[PBEsol] Zr3Co2PtAl3 in #189: min. optical phonon freq. at Γ (imag. as negative) = 113.3 1/cm
[rVV10] PtPd2Te3Se3 in #146: min. optical phonon freq. at Γ (imag. as negative) = 82.57 1/cm